ZnFeF5 in P21/c was studied in r2SCAN+U, where its distance to the next valence band of its spin equals 0.02 eV.